At the r2SCAN level, a neutral oxygen vacancy in AgHgO2 (space group P-1) (O-rich) shows a formation energy of 1.1 eV. According to r2SCAN+U, a neutral manganese vacancy in spinel manganese chromite (Mn-rich) has a formation energy of 5.4 eV.